Computed values

At the r2SCAN level, Pb$_2$Hf$_2$ZrO$_8$ in C2/m, no. 12 shows a hole conductivity effective mass (directional harmonic mean) of 0.773 m₀ and an optical transition energy (median) of 7.483 eV.